Crystal  Case  Functional  Remark  Complex binding energy for (Sr_Hf–Ta_Hf)[+] formed from Sr_Hf[0] + Ta_Hf[+] (energy cost of separating the pair) [eV]
ferroelectric orthorhombic hafnium oxide  Sr_Hf–Ta_Hf  DFT-HSE06  the host may rearrange around Sr_Hf–Ta_Hf(+1)  0.27